Simulation summary

crystal	space group	functional	result
KNpO₅C	P6₃/mmc	r²SCAN+U	C 2p electron count per atom (filled states) 1.4; C 2p-band center vs. VBM (occupied states) -7.48 eV; O 2p electron count per atom (filled states) 4.5; O 2p-band center vs. VBM (occupied states) -4.01 eV
NiMg₂Ge₂	C2/m	DFT (r2SCAN)	absorptive part ε_2 of the interband dielectric function averaged from 800 to 2500 nm 21
MgPtIrO6	P-31c	DFT (r2SCAN)	slope of E_g versus pressure -11.4 meV/GPa; calculated ∂E_g/∂(ln V) 1.40 eV; calculated volume deformation potential of the minimum direct band gap 1.33 eV; logarithmic volume derivative of the magnetic moment 0.41; K 123 GPa
Rh₂Sc	Fd3̄m	DFT (r2SCAN)	principal EFG component V_zz at the Sc site 0.00 ×10²¹ V/m²; principal EFG component V_zz at the Rh site -4.69 ×10²¹ V/m²; asymmetry parameter of the electric field gradient at Rh 0.00
GaF₃	Fd3̄m	DFT (r2SCAN)	⟨V_Bader⟩(Ga) 6.4 Å³; ⟨V_Bader⟩(F) 14.2 Å³
TiCrSe₄	P2/m	r²SCAN+rVV10	plasma frequency 2.86 eV; rms electron group velocity at E_F 4.25 ×10⁵ m/s; resistivity–mean free path product (ρλ) 28.0 ×10⁻¹⁶ Ω m²; plasma frequency along the direction where it is lowest 2.23 eV; maximum plasma frequency 3.50 eV; resistivity–mean free path product along the best axis 19.1 ×10⁻¹⁶ Ω m²
SrInBF₆	P1	r²SCAN+rVV10	elastic stiffness constant C24 -0.5 GPa; elastic stiffness constant C25 -0.8 GPa; elastic stiffness constant C26 0.1 GPa; elastic stiffness constant C34 -1.3 GPa; elastic stiffness constant C35 -0.1 GPa; elastic stiffness constant C36 -3.3 GPa
InIrTiMg	P4mm	DFT (r2SCAN)	reflectance (λ = 450 nm) 54 %; reflectance (λ = 550 nm) 53 %; reflectance (λ = 633 nm) 54 %; reflectance (λ = 650 nm) 56 %
Nb₃In₂Se₄S₂	P6̄m2	r²SCAN+rVV10	real part of the dielectric function at 633 nm 13; imaginary part of the dielectric function at 633 nm 9.2
Sc₂Ag₃YTe₆	C2/m	r²SCAN+rVV10	average electron effective mass 0.77 m_e
NbCr₃Cu₂S₈	C2	DFT (r2SCAN)	centroid of the occupied S 3p PDOS (E_F = 0) -3.78 eV
AgNiCa₂N	P4/mmm	DFT (r2SCAN)	partial DOS of Ca 3d states at E_F per eV and Ca atom 0.36; partial DOS of Ni 3d states at E_F per eV and Ni atom 0.41; partial DOS of Ag 4d states at E_F per eV and Ag atom 0.016; partial DOS of N 2p states at E_F per eV and N atom 0.23
Tl₄CsBr₅	Immm	r²SCAN+rVV10 shifted to the HSE06 gap	RI (long-wavelength limit) 2.06; electronic contribution to the dielectric constant 4.26; real refractive index (589 nm) 2.16; static electronic birefringence 0.015; double refraction for 589 nm light 0.013; Abbe number 14
Hg₇P₆Br₄	P2₁/c	DFT (r2SCAN)	DOS effective mass m_d* of the conduction band 0.81 m_e; electron effective density of states (Nc) at 300 K 1.8e+19 cm^-3; ΔE to next CB 0.16 eV; m_h 0.67 m_e; m*_DOS,h 0.64 m_e; VB effective density of states at 300 K 1.3e+19 cm^-3
ScZnGaGe	Pmmm	DFT (r2SCAN)	⟨V_Bader⟩(Sc) 11.1 Å³; ⟨V_Bader⟩(Zn) 16.1 Å³; ⟨V_Bader⟩(Ga) 18.5 Å³; ⟨V_Bader⟩(Ge) 21.5 Å³
Pt₃CoY₄	Pmm2	DFT (r2SCAN)	calculated band gap 0.0 eV